DFT results

[harmonic transition-state theory on RPBE//rev-vdW-DF2] dissociation of adsorbed HCl into adsorbed Cl and H on Co/Si-terminated CoSi₂(110): log10(kf/s⁻¹) at 200 °C = 11.7, log10(kf/s⁻¹) at 300 °C = 11.7, log10(kf/s⁻¹) at 400 °C = 11.7, log10 of the reverse reaction rate per site in s⁻¹ at unit coverages and 300 °C = 5.0, log10 of the probability of reaction per surface impingement from the gas at 300 °C = -3.4
[B3LYP-D4/C-PCM] second intermediate in the aqueous cleavage of the Si-N bond of Si(NH2)3-NH2 (a cluster model of silicon nitride) by two HF, 3 further explicit waters, etchant at 1 mol/L, its parts already together, associative path; at this point: adduct: silicon–nitrogen separation along the bond to the leaving group = 1.976 angstrom, d(Si–F) of the new bond = 1.701 angstrom, bond angle between the newly attached and departing groups = 175 °